Relaxed structures from a DFT study of these cases:
- rutile TiO2 with 1 Sc for Ti and 1 P for Ti in 16 formula units; lowest arrangement found, stress-free
- anatase TiO2 with 1 Sc for Ti and 1 P for Ti in 16 formula units; lowest arrangement found, stress-free
- α-PbO2-type TiO2 with 1 Sc for Ti and 1 P for Ti in 16 formula units; lowest arrangement found, stress-free

They can include metastable forms, forms that only their symmetry keeps from distorting, and reference structures, such as a clean host or a free molecule. Many lattices were held, and may come from another functional. Learned potentials proposed many of the starting structures, and made any amorphous part.

A crystal, started in the rutile structure (32 O, 1 P, 1 Sc and 14 Ti atoms), loosely relaxed in PBEsol with the lattice free:
48
Lattice="4.6825 4.7187 5.9189 4.642 4.6497 -5.8343 -4.6478 4.6151 -5.8656" pbc="T T T"
O 0.845 8.431 -10.253
O -1.407 7.824 -8.794
Ti 0.125 9.273 -8.699
Ti -2.219 6.936 -7.291
Ti 2.362 6.901 -7.323
O 0.93 8.386 -7.291
O -3.216 6.027 -5.868
O 1.47 5.849 -5.771
O 1.447 10.721 -5.827
O 3.271 12.522 -5.824
O 2.982 7.597 -5.466
P 2.419 6.39 -4.646
O 0.881 3.673 -4.358
O -0.908 5.501 -4.386
O 3.66 5.474 -4.429
O 0.827 8.481 -4.391
O 5.633 8.474 -4.373
O 3.846 10.271 -4.373
Ti -2.246 6.966 -4.34
Ti 2.389 11.674 -4.307
O 1.64 6.279 -3.301
Ti 4.712 9.33 -2.959
Ti 0.098 9.352 -2.981
Ti -0.111 4.503 -2.925
O 6.057 6.089 -2.922
O -1.391 7.858 -2.925
O 1.489 10.711 -2.886
O -1.42 3.22 -2.845
O 3.407 8.055 -2.77
O 6.089 10.754 -2.675
Ti 2.51 7.065 -1.619
O 0.912 3.747 -1.474
O -0.878 5.528 -1.475
O 3.73 5.584 -1.524
O 0.943 8.39 -1.475
Ti 6.994 7.089 -1.363
O 5.631 8.428 -1.391
O 3.822 10.29 -1.35
O 1.438 6.096 -0.16
O 3.28 7.918 -0.074
Ti 0.195 9.317 -0.064
O 3.235 3.251 0.007
Ti 0.202 4.832 -0.047
Ti 4.595 9.231 0.027
Ti 4.704 4.727 0.09
O 3.768 5.606 1.497
Sc 2.276 6.991 1.466
O 3.799 5.646 4.474

A crystal, started in the rutile structure (ScTi14PO32), loosely relaxed in PBEsol with the lattice free:
{"group": "Cm", "cell": {"a": 11.748, "b": 12.895, "c": 8.78, "beta": 131.86}, "sites": [["O", "2a", 0.0878, 0.5, 0.1801], ["O", "2a", 0.0932, 0, 0.1879], ["O", "2a", 0.1451, 0, 0.7972], ["O", "2a", 0.157, 0.5, 0.8119], ["O", "2a", 0.3419, 0, 0.1835], ["O", "2a", 0.3454, 0.5, 0.1972], ["O", "2a", 0.3969, 0, 0.7954], ["O", "2a", 0.3976, 0.5, 0.7925], ["O", "4b", 0.0948, 0.2539, 0.6907], ["O", "4b", 0.1177, 0.0995, 0.4964], ["O", "4b", 0.1221, 0.1526, 0.9959], ["O", "4b", 0.1242, 0.3472, 0.9992], ["O", "4b", 0.1492, 0.2509, 0.3013], ["O", "4b", 0.155, 0.4101, 0.506], ["O", "4b", 0.3462, 0.2484, 0.6947], ["O", "4b", 0.3602, 0.4111, 0.5049], ["O", "4b", 0.363, 0.1013, 0.4948], ["O", "4b", 0.3698, 0.1529, 0.9933], ["O", "4b", 0.3746, 0.3477, 0.0008], ["O", "4b", 0.4019, 0.2466, 0.3044], ["P", "2a", 0.2774, 0.5, 0.5461], ["Sc", "2a", 0.0037, 0.5, 0.4999], ["Ti", "2a", 0.0068, 0, 0.5085], ["Ti", "2a", 0.1207, 0.5, 0.0006], ["Ti", "2a", 0.1308, 0, 0.0056], ["Ti", "2a", 0.2467, 0, 0.4936], ["Ti", "2a", 0.3705, 0.5, 0.009], ["Ti", "2a", 0.378, 0, 0.9979], ["Ti", "4b", 0.0004, 0.25, 0.0014], ["Ti", "4b", 0.1313, 0.2552, 0.5021], ["Ti", "4b", 0.2501, 0.25, 0.0007], ["Ti", "4b", 0.3759, 0.2488, 0.4986]]}

A crystal, started in the rutile structure (32 O, 1 P, 1 Sc and 14 Ti atoms), loosely relaxed in PBEsol with the lattice free:
48
Lattice="4.6492 4.6548 5.8274 4.6983 4.74 -5.9318 -4.5885 4.6792 -5.8935" pbc="T T T"
O 1.082 8.494 -10.262
O 1.551 10.838 -8.856
O -1.304 7.964 -8.806
Ti 2.464 7.099 -7.432
O 1.067 8.429 -7.341
Ti 0.064 9.317 -5.957
Ti 0.194 4.86 -5.861
O 1.525 6.147 -5.858
Ti 4.709 9.411 -5.942
O 3.298 12.604 -5.914
Sc 4.639 4.81 -5.85
O 3.305 7.925 -5.825
Ti 2.407 7.063 -4.453
O 0.93 3.839 -4.377
O -0.825 5.61 -4.377
O 0.984 8.438 -4.378
O 5.571 8.467 -4.366
O 3.767 10.275 -4.395
Ti 2.422 11.673 -4.376
O 3.726 5.694 -4.249
Ti 4.801 9.499 -2.982
O 6.139 10.844 -2.997
O -1.379 3.249 -2.94
Ti -0.109 4.555 -2.926
Ti 4.659 4.714 -2.886
O 3.258 8.151 -2.884
O 1.711 6.415 -2.562
P 2.285 7.629 -1.775
O 1.064 8.573 -1.587
O 0.911 3.793 -1.453
O 3.914 5.52 -1.456
O 5.601 8.502 -1.469
Ti 2.337 2.372 -1.385
O -0.899 5.546 -1.447
Ti 6.973 7.053 -1.386
O 3.838 10.328 -1.441
O 3.035 7.731 -0.41
O 1.464 1.529 0.044
O 3.256 3.308 0.037
O 6.102 6.135 -0.009
O 1.271 5.979 0.2
Ti 2.206 6.989 1.29
O 3.77 5.652 1.41
Ti 2.282 2.351 1.582
Ti 4.521 4.732 2.807
O 6.072 6.171 2.93
O 3.241 3.287 2.969
O 3.715 5.63 4.297

A crystal, started in the rutile structure (ScTi14PO32), loosely relaxed in PBEsol with the lattice free:
{"group": "Fmm2", "cell": {"a": 12.916, "b": 12.945, "c": 11.755}, "sites": [["O", "8c", 0, 0.1372, 0.2488], ["O", "8c", 0, 0.1524, 0.9978], ["O", "8c", 0, 0.1525, 0.5022], ["O", "8c", 0, 0.1623, 0.75], ["O", "8d", 0.0905, 0, 0.357], ["O", "8d", 0.0906, 0, 0.1416], ["O", "8d", 0.1011, 0, 0.6129], ["O", "8d", 0.1011, 0, 0.8864], ["O", "16e", 0.1523, 0.2474, 0.3746], ["O", "16e", 0.1524, 0.247, 0.1248], ["O", "16e", 0.2458, 0.0976, 0.7495], ["O", "16e", 0.2498, 0.0977, 0.4995], ["P", "4a", 0, 0, 0.2494], ["Sc", "4a", 0, 0, 0.7495], ["Ti", "4a", 0, 0, 0.4998], ["Ti", "4a", 0, 0, 0.9993], ["Ti", "8b", 0.25, 0.25, 0.0011], ["Ti", "8b", 0.25, 0.25, 0.2511], ["Ti", "8c", 0, 0.2441, 0.1303], ["Ti", "8c", 0, 0.2466, 0.3808], ["Ti", "8d", 0.2485, 0, 0.3748], ["Ti", "8d", 0.2487, 0, 0.1256]]}

A crystal, started in the rutile structure (ScTi14PO32), relaxed in PBEsol with the lattice free:
{"group": "Cm", "cell": {"a": 11.754, "b": 12.938, "c": 8.738, "beta": 132.27}, "sites": [["O", "2a", 0.0909, 0, 0.2026], ["O", "2a", 0.1128, 0.5, 0.1859], ["O", "2a", 0.1472, 0.5, 0.8243], ["O", "2a", 0.1623, 0, 0.799], ["O", "2a", 0.3275, 0.5, 0.1861], ["O", "2a", 0.3653, 0, 0.2025], ["O", "2a", 0.3903, 0.5, 0.7989], ["O", "2a", 0.4316, 0, 0.8247], ["O", "4b", 0.1009, 0.253, 0.6987], ["O", "4b", 0.1282, 0.1623, 0.0035], ["O", "4b", 0.1284, 0.4023, 0.5027], ["O", "4b", 0.1286, 0.0977, 0.5033], ["O", "4b", 0.1297, 0.3627, 0.0043], ["O", "4b", 0.1557, 0.2526, 0.3079], ["O", "4b", 0.3513, 0.2473, 0.6989], ["O", "4b", 0.3738, 0.0976, 0.4939], ["O", "4b", 0.3757, 0.1525, 0.0029], ["O", "4b", 0.3803, 0.3477, 0.003], ["O", "4b", 0.3823, 0.4024, 0.5108], ["O", "4b", 0.4058, 0.2529, 0.308], ["P", "2a", 0.1289, 0.5, 0.0037], ["Sc", "2a", 0.1271, 0, 0.0003], ["Ti", "2a", 0.2478, 0.5, 0.4916], ["Ti", "2a", 0.2485, 0, 0.4936], ["Ti", "2a", 0.3715, 0.5, 0.9904], ["Ti", "2a", 0.3728, 0, 0.9905], ["Ti", "2a", 0.497, 0.5, 0.4922], ["Ti", "2a", 0.4979, 0, 0.4933], ["Ti", "4b", 0.1273, 0.25, 0.5031], ["Ti", "4b", 0.2486, 0.2557, 0.0033], ["Ti", "4b", 0.3776, 0.25, 0.5038], ["Ti", "4b", 0.4981, 0.2465, 0.0034]]}

A crystal, started in the rutile structure (ScTi14PO32), relaxed in r2SCAN+rVV10 with the lattice free:
{"group": "Fmm2", "cell": {"a": 11.79, "b": 12.912, "c": 12.903}, "sites": [["O", "8c", 0, 0.0977, 0.8655], ["O", "8c", 0, 0.0977, 0.3746], ["O", "8c", 0, 0.137, 0.1196], ["O", "8c", 0, 0.1627, 0.6199], ["O", "8d", 0.1072, 0, 0.0289], ["O", "8d", 0.1075, 0, 0.2098], ["O", "8d", 0.1365, 0, 0.7217], ["O", "8d", 0.1368, 0, 0.5195], ["O", "16e", 0.1249, 0.2469, 0.2721], ["O", "16e", 0.1249, 0.247, 0.9676], ["O", "16e", 0.2476, 0.1524, 0.6199], ["O", "16e", 0.2499, 0.0978, 0.87], ["P", "4a", 0, 0, 0.1198], ["Sc", "4a", 0, 0, 0.6209], ["Ti", "8b", 0.25, 0.25, 0.3699], ["Ti", "8c", 0, 0.25, 0.3696], ["Ti", "8d", 0.1245, 0, 0.8731], ["Ti", "8d", 0.1247, 0, 0.3727], ["Ti", "8d", 0.2489, 0, 0.1235], ["Ti", "16e", 0.1252, 0.2452, 0.1197]]}

A crystal, started in the rutile structure (ScTi14PO32), relaxed in LDA with the lattice free:
{"group": "Fmmm", "cell": {"a": 11.675, "b": 12.802, "c": 12.823}, "sites": [["O", "8i", 0, 0, 0.1621], ["O", "8i", 0, 0, 0.3628], ["O", "16j", 0.25, 0.25, 0.098], ["O", "16m", 0, 0.2461, 0.0978], ["O", "16n", 0.2476, 0, 0.1524], ["O", "16o", 0.1078, 0.0909, 0.5], ["O", "16o", 0.1365, 0.1014, 0], ["O", "32p", 0.1249, 0.1521, 0.2528], ["P", "4b", 0, 0, 0.5], ["Sc", "4a", 0, 0, 0], ["Ti", "8c", 0, 0.25, 0.25], ["Ti", "8f", 0.25, 0.25, 0.25], ["Ti", "8g", 0.2495, 0, 0], ["Ti", "16n", 0.1253, 0, 0.2545], ["Ti", "16o", 0.1246, 0.248, 0.5]]}

A crystal, started in the columbite structure (32 O, 1 P, 1 Sc and 14 Ti atoms), loosely relaxed in PBEsol with the lattice free:
48
Lattice="4.5612 5.5261 0.0262 4.5726 -5.5355 0.0355 -0.0667 0.0083 -9.7581" pbc="T T T"
O 3.349 -3.465 -9.382
O 8.033 -0.719 -9.306
O 3.316 2.005 -9.331
Sc 2.329 -1.781 -8.578
Ti 4.512 -4.628 -8.538
Ti 6.806 -1.867 -8.492
Ti 4.642 0.943 -8.536
O 0.91 -0.653 -7.665
O 5.541 -0.71 -7.69
O 5.768 2.083 -7.658
O 5.746 -3.489 -7.634
O 3.438 0.533 -6.981
O 7.998 0.579 -6.865
O 3.254 3.332 -6.874
O 3.333 -2.202 -6.819
Ti 2.225 1.693 -6.155
Ti 4.545 -1.04 -6.057
Ti 6.856 1.782 -6.086
Ti 4.466 4.54 -6.133
O 0.988 0.613 -5.265
O 5.717 3.376 -5.265
O 5.743 -2.146 -5.173
O 5.569 0.611 -5.223
O 3.266 -3.456 -4.451
O 3.479 -0.653 -4.467
O 3.261 2.115 -4.46
O 7.983 -0.707 -4.388
Ti 2.172 -1.819 -3.785
Ti 4.547 1.029 -3.734
Ti 4.531 -4.59 -3.615
Ti 6.828 -1.893 -3.59
O 0.997 -0.707 -2.878
O 5.775 -3.493 -2.77
O 5.787 2.06 -2.835
O 5.405 -0.752 -2.471
O 3.323 -2.041 -2.09
O 3.461 0.55 -2.079
O 8.091 0.61 -1.997
O 3.296 3.353 -2.04
P 4.102 -0.797 -1.574
Ti 6.861 1.779 -1.182
Ti 4.574 4.501 -1.198
Ti 2.166 1.912 -1.091
O 5.802 3.381 -0.467
O 1.074 0.527 -0.371
O 5.79 0.732 -0.276
O 5.893 -2.286 -0.245
O 3.832 -0.752 -0.043

A crystal, started in the columbite structure (32 O, 1 P, 1 Sc and 14 Ti atoms), loosely relaxed in PBEsol with the lattice free:
48
Lattice="4.4848 5.444 0.107 4.6259 -5.5612 0.0022 -0.1178 -0.094 -9.832" pbc="T T T"
O 3.222 -3.616 -9.411
O 3.366 -0.932 -9.413
O 3.114 1.895 -9.386
O 7.972 -0.875 -9.292
Ti 4.519 -4.695 -8.64
Ti 1.971 -2.047 -8.602
Ti 4.372 0.687 -8.555
Ti 6.715 -2.04 -8.486
O 5.44 1.945 -7.948
O 5.503 -0.852 -7.818
O 5.692 -3.579 -7.67
O 0.917 -0.768 -7.74
O 3.365 0.427 -6.919
O 3.192 3.26 -6.902
O 2.923 -2.618 -6.817
O 7.95 0.457 -6.728
Sc 4.428 -1.256 -6.138
Ti 2.289 1.692 -6.063
Ti 4.458 4.368 -5.952
P 7.149 1.484 -5.864
O 5.821 0.836 -5.439
O 0.994 0.582 -5.269
O 5.872 -2.275 -5.195
O 5.636 3.434 -5.017
O 3.403 -3.526 -4.637
O 3.327 1.969 -4.47
O 8.044 -0.776 -4.361
O 3.539 -0.709 -4.4
Ti 4.689 -4.718 -3.627
Ti 6.759 -1.923 -3.622
Ti 2.246 -1.801 -3.612
Ti 4.521 0.857 -3.584
O 5.826 -3.524 -2.793
O 5.594 -0.738 -2.83
O 1.049 -0.64 -2.791
O 5.809 1.981 -2.778
O 3.35 -2.189 -2.047
O 3.515 0.613 -2.029
O 3.272 3.33 -1.969
O 8.054 0.501 -1.933
Ti 2.312 1.775 -1.155
Ti 4.572 -1.084 -1.113
Ti 6.832 1.654 -1.148
Ti 4.436 4.452 -1.071
O 5.548 0.528 -0.393
O 5.728 3.318 -0.351
O 5.82 -2.215 -0.345
O 1.007 0.63 -0.35

A crystal, started in the columbite structure (32 O, 1 P, 1 Sc and 14 Ti atoms), loosely relaxed in PBEsol with the lattice free:
48
Lattice="4.5602 5.5828 0.0194 4.5565 -5.5798 0.0139 -0.036 -0.0049 -9.74" pbc="T T T"
O 3.12 -3.406 -9.36
O 3.416 -0.658 -9.361
O 7.983 -0.703 -9.346
O 3.261 2.093 -9.34
Ti 4.341 0.739 -8.611
Sc 4.495 -4.621 -8.52
Ti 6.773 -1.857 -8.454
Ti 2.217 -1.945 -8.406
O 0.981 -0.708 -7.664
O 5.598 -0.608 -7.724
O 5.824 -3.387 -7.633
O 6.019 2.157 -7.196
O 3.478 -1.968 -7.067
O 3.52 0.706 -6.886
O 3.29 3.453 -6.896
O 7.861 0.602 -6.75
Ti 4.553 -0.977 -6.072
Ti 2.237 1.835 -6.091
Ti 4.498 4.612 -6.065
P 6.784 1.452 -6.019
O 5.677 0.632 -5.281
O 0.957 0.726 -5.278
O 5.782 -2.121 -5.231
O 5.586 3.627 -5.089
O 3.022 -3.432 -4.873
O 3.501 -0.662 -4.482
O 7.996 -0.622 -4.392
O 3.306 2.126 -4.443
Ti 2.241 -1.877 -3.75
Ti 4.644 -4.794 -3.556
Ti 6.821 -1.831 -3.627
Ti 4.482 0.99 -3.576
O 5.753 -3.454 -2.827
O 5.558 -0.664 -2.817
O 1.026 -0.635 -2.842
O 5.757 2.139 -2.848
O 3.281 -2.139 -2.09
O 3.489 0.665 -2.046
O 8.02 0.705 -2.032
O 3.295 3.46 -2.029
Ti 4.537 -1.044 -1.274
Ti 2.213 1.826 -1.197
Ti 6.78 1.82 -1.188
Ti 4.516 4.562 -1.135
O 1.042 0.625 -0.492
O 5.727 -2.166 -0.375
O 5.549 0.65 -0.395
O 5.721 3.436 -0.341

A crystal, started in the columbite structure (32 O, 1 P, 1 Sc and 14 Ti atoms), relaxed in PBEsol with the lattice free:
48
Lattice="4.534 5.5554 -0.0039 4.5561 -5.5737 0.0201 -0.0175 0.0214 -9.7233" pbc="T T T"
O 3.035 -3.399 -9.692
O 3.495 -0.651 -9.282
O 7.964 -0.619 -9.252
O 3.276 2.124 -9.286
Ti 2.256 -1.856 -8.554
Ti 6.737 -1.802 -8.483
Ti 4.64 -4.779 -8.377
Ti 4.463 0.987 -8.43
O 5.718 -3.425 -7.669
O 5.524 -0.647 -7.675
O 5.75 2.13 -7.689
O 1.023 -0.619 -7.615
O 3.264 -2.102 -6.898
O 3.456 0.71 -6.888
O 8.01 0.669 -6.857
O 3.263 3.467 -6.87
Ti 6.779 1.811 -6.055
Ti 4.504 -0.958 -6.046
Ti 2.225 1.875 -6.034
Ti 4.478 4.536 -5.978
O 5.585 0.642 -5.324
O 5.695 -2.118 -5.236
O 0.969 0.68 -5.213
O 5.685 3.386 -5.135
O 3.439 -0.609 -4.47
O 3.19 2.198 -4.497
O 3.247 -3.436 -4.387
O 8.003 -0.647 -4.408
Ti 4.53 -4.581 -3.647
Ti 6.768 -1.839 -3.598
Ti 2.322 -1.743 -3.565
Sc 4.593 1.051 -3.569
O 5.726 -3.464 -2.786
O 0.976 -0.637 -2.785
O 5.619 -0.643 -2.792
O 6.001 2.134 -2.321
O 3.46 -1.987 -2.143
O 3.287 3.388 -2.046
O 7.89 0.619 -1.909
O 3.466 0.654 -1.899
Ti 4.541 -0.976 -1.196
P 6.799 1.448 -1.152
Ti 2.254 1.799 -1.189
Ti 4.487 4.583 -1.186
O 5.775 -2.133 -0.353
O 5.7 0.622 -0.403
O 0.961 0.703 -0.369
O 5.58 3.614 -0.213

A crystal, started in the columbite structure (32 O, 1 P, 1 Sc and 14 Ti atoms), loosely relaxed in r2SCAN+rVV10 with the lattice free:
48
Lattice="4.5359 5.5588 -0.003 4.5459 -5.5673 0.0143 -0.0122 0.0155 -9.7268" pbc="T T T"
O 3.05 -3.424 -9.688
O 3.49 -0.649 -9.291
O 7.961 -0.623 -9.267
O 3.282 2.125 -9.293
Ti 2.238 -1.825 -8.548
Ti 6.738 -1.794 -8.493
Ti 4.604 -4.73 -8.41
Ti 4.47 0.993 -8.434
O 5.697 -3.418 -7.68
O 5.525 -0.64 -7.68
O 5.743 2.143 -7.689
O 1.016 -0.604 -7.627
O 3.264 -2.107 -6.904
O 3.452 0.705 -6.896
O 7.997 0.669 -6.872
O 3.266 3.459 -6.876
Ti 4.497 -0.954 -6.052
Ti 6.776 1.813 -6.059
Ti 2.225 1.869 -6.034
Ti 4.483 4.54 -5.992
O 5.587 0.642 -5.324
O 5.683 -2.119 -5.241
O 0.971 0.673 -5.215
O 5.679 3.385 -5.132
O 3.434 -0.606 -4.474
O 3.191 2.199 -4.505
O 3.243 -3.434 -4.39
O 7.993 -0.638 -4.421
Ti 4.526 -4.583 -3.649
Ti 6.762 -1.827 -3.61
Ti 2.33 -1.745 -3.567
Sc 4.603 1.071 -3.567
O 5.715 -3.458 -2.791
O 0.981 -0.639 -2.784
O 5.621 -0.636 -2.794
O 6.016 2.135 -2.303
O 3.463 -1.988 -2.14
O 3.3 3.377 -2.056
O 7.884 0.618 -1.905
O 3.466 0.655 -1.905
Ti 4.535 -0.97 -1.2
Ti 2.253 1.797 -1.191
Ti 4.494 4.571 -1.187
P 6.806 1.444 -1.142
O 5.765 -2.133 -0.359
O 5.706 0.626 -0.401
O 0.969 0.689 -0.368
O 5.585 3.598 -0.217

A crystal, started in the columbite structure (32 O, 1 P, 1 Sc and 14 Ti atoms), loosely relaxed in LDA with the lattice free:
48
Lattice="4.5044 5.4936 0.0017 4.5065 -5.4955 0.005 -0.0074 0.0033 -9.6361" pbc="T T T"
O 3.071 -3.425 -9.553
O 3.473 -0.644 -9.203
O 7.914 -0.625 -9.192
O 3.255 2.093 -9.201
Ti 4.496 -4.596 -8.392
Ti 2.197 -1.758 -8.43
Ti 6.692 -1.786 -8.421
Ti 4.451 0.969 -8.361
O 5.644 -3.378 -7.623
O 0.991 -0.586 -7.573
O 5.483 -0.637 -7.614
O 5.703 2.123 -7.613
O 3.239 -2.088 -6.837
O 3.43 0.687 -6.831
O 7.938 0.657 -6.813
O 3.239 3.41 -6.811
Ti 4.466 -0.931 -5.99
Ti 2.208 1.84 -5.981
Ti 6.726 1.803 -6
Ti 4.454 4.504 -5.957
O 5.54 0.628 -5.278
O 5.648 -2.098 -5.202
O 0.965 0.658 -5.174
O 5.646 3.348 -5.088
O 3.171 2.161 -4.458
O 3.217 -3.395 -4.353
O 3.417 -0.604 -4.422
O 7.937 -0.63 -4.386
Ti 4.487 -4.544 -3.617
Ti 6.715 -1.812 -3.586
Ti 2.306 -1.742 -3.538
Sc 4.57 1.051 -3.533
O 5.678 -3.419 -2.776
O 0.971 -0.64 -2.762
O 5.574 -0.63 -2.766
O 5.966 2.11 -2.307
O 3.429 -2.002 -2.106
O 3.279 3.333 -2.029
O 3.445 0.636 -1.887
O 7.84 0.615 -1.895
Ti 4.491 -0.956 -1.193
Ti 2.235 1.779 -1.181
Ti 4.476 4.503 -1.163
P 6.766 1.447 -1.127
O 5.721 -2.109 -0.367
O 5.661 0.63 -0.39
O 0.969 0.661 -0.366
O 5.573 3.509 -0.223
